{"formula": "Pb5GeO8", "sg": "P-1", "xc": "DD-r2SCANH", "calculated electronic band gap [eV]": 3.63}
{"formula": "CuRh₈", "sg": "I4/mmm", "case": "at 16 GPa", "xc": "DFT (PBEsol)", "average volume per atom [Å^3/atom]": 12.8}